otherwise clean InAs(110) surface, reaction Ga(C2H5)2* → GaC2H5* + H* + C2H4(g) (β-hydride elimination; the group's β H atom goes to a surface In atom that is bonded to its site) at two bonded surface atoms (In-H and As-Ga(C2H5)2), 1.57 nm² cell / r2SCAN+rVV10 / d_H-In (new bond, final state) 1.73 Å